When the reaction Cl* + aniline → NHPh* + HCl on α-cristobalite SiO2(101) with 4.9 Cl per nm² (1.63 nm² cell, gas at 10 Pa) is calculated with transition-state theory on ωB97M-V//r²SCAN+rVV10 (remark: r2SCAN+rVV10 missed its lab check on sticking probabilities), the log10 of the net rate per site in s⁻¹, ignoring competing reactions (150 °C) is -9.0, the log10 of the net rate per site in s⁻¹, ignoring competing reactions (250 °C) is -7.6, the log10 of the net rate per site in s⁻¹, ignoring competing reactions (350 °C) is -6.5 and the log10 of the net rate per site in s⁻¹, ignoring competing reactions (450 °C) is -5.8.

We ran rev-vdW-DF2 on the H-elimination step cyclo[CH2CH2CH2CH2CH2]* → cyclo[CH2CH2CH2CH2CH]* + H* on a RhAl(110) slab with Al/Rh termination (remark: not checked against measurements) and found that its reaction energy (each species adsorbed separately) is 0.40 eV.

When indium-site ruthenium in c-In2O3 (charge +2, spin 3/2, on the In site with 6 O at a mean 2.18 Å, about S6 symmetry) is calculated with HSE06, the net spin on all the In atoms is 0.06 electrons, the net spin on all the O atoms is 0.74 electrons and the net spin on all the Ru atoms is 2.20 electrons.

When rutile-structured TiO2 with Ti-site co-substitution of 1 In and 1 Sb per 8-f.u. supercell (lowest arrangement found, stress-free, space group Cm, the ideal rutile cell's axes a ≤ b, single domain at 0 K and fixed strain) is calculated with PBEsol (remark: the same calculation in r2SCAN+rVV10 missed its lab check; the cell is polar, so this may be a frozen ferroelectric's response; undoped rutile TiO2 comes out much too soft), the mean static permittivity is 103, the static permittivity along a is 81.7, the static permittivity along b is 81.7 and the static permittivity along c is 145.

We ran B2GP-PLYP-D3(BJ)//ωB97X-D3(BJ) on the gas-phase dissociative ionization e⁻ + ZnCl(OEt) → ZnCl⁺ + OEt + 2 e⁻ (remark: not checked against measurements; a structure keeps a stray imaginary mode) and found that its thermochemical threshold energy at 0 K is 12.44 eV.

When manganese in an interstitial position in GeSi3 [P-4m2, tetragonal] (an ordered alloy) is calculated with HSE06 (remark: a lower state may be missing; this method missed its lab check on levels), the zero phonon line (electron capture at charge +2) is 0.55 eV, the relaxation energy (electron capture at charge +2) is 0.05 eV, the emission peak if radiative (electron capture at charge +2) is 0.51 eV and the emission width at 300 K (electron capture at charge +2) is 0.11 eV.

We ran r²SCAN+rVV10 on one Al atom on free-standing monolayer 1H-MoS2 with a 21.8° tilt boundary of pentagons and heptagons, with S-S bonds (where it lands) (remark: this method missed its lab check) and found that its distance from the sheet's mid-plane is 3.32 Å.

When a layer of adsorbed SiH on Si-terminated hexagonal MoSi2(10-11) (1.07 nm² cell) is calculated with RPBE//rev-vdW-DF2 (remark: not checked against measurements), the mean formation energy per adsorbate (0.9 per nm², against SiH4(g) and H2(g)) is -0.58 eV, the mean formation energy per adsorbate (3.7 per nm², against SiH4(g) and H2(g)) is -0.47 eV, the mean formation energy per adsorbate (5.6 per nm², against SiH4(g) and H2(g)) is -0.32 eV, the mean formation energy per adsorbate (7.5 per nm², against SiH4(g) and H2(g)) is -0.19 eV, the mean formation energy per adsorbate (9.4 per nm², against SiH4(g) and H2(g)) is -0.08 eV and the mean formation energy per adsorbate (11.2 per nm², against SiH4(g) and H2(g)) is 0.01 eV.

We ran HISS on interstitial hydrogen in amorphous indium zinc oxide (In:Zn = 1:5) (mean over samples, Fermi level at the conduction band minimum, against ½H2) (remark: a learned potential made the glass; not checked against measurements) and found that its formation energy at the most stable site (charge +1) is -0.88 eV and its formation energy at the most stable site (charge -1, counting only the hydride at -1) is 0.23 eV.

We ran transition-state theory on r²SCAN+rVV10 on the reaction O-H* + Hf(MeCp)2Me2 → O-Hf(MeCp)Me2* + MeCpH (Hf(MeCp)2Me2 = dimethylbis(methylcyclopentadienyl)hafnium) at a full inhibitor layer of butanethiol (bound by BuSH + OH* → C4H9S* + H2O; 3.3 per nm²), less one molecule per cell, on a-HfO2 with a surface OH coverage of 6.7 per nm² (1.19 nm² cell, gas at 10 Pa) (remark: not checked against measurements; an unconfirmed saddle; one patch of a glass that a learned potential made; with estimated vibrations) and found that its log10 of the prefactor of the reaction from the adsorbed state in s⁻¹ (250 °C) is 11.9 and its log10 of the rate constant of the reaction from the adsorbed state in s⁻¹ (250 °C) is 0.1.

When the process HCNH(g) + e⁻ → HCN(g) + H⁺(g) + 2e⁻ (parent molecule: iminomethyl radical) is calculated with r²SCAN-D4//ωB97X-D3(BJ) (remark: not checked against measurements), the thermochemical threshold energy at 0 K is 14.62 eV.

We ran LDA on polar orthorhombic (Pca21) ZrO2 with Ti on 25% of the cation sites (stress-free, one quasi-random Zr24Ti8O64 cell) and found that its mean static permittivity (at fixed strain) is 32.5, its static permittivity along the long axis a (at fixed strain) is 27.4, its static permittivity along b (at fixed strain) is 37.2 and its static permittivity along the polar axis c (at fixed strain) is 32.7.